HfZrAg6 (Pmm2)
functional: DFT-r2SCAN
energy width ΔE of the hyperbolic window: 0.00 eV
avg. Im ε_inter for λ from 800 to 2500 nm: 30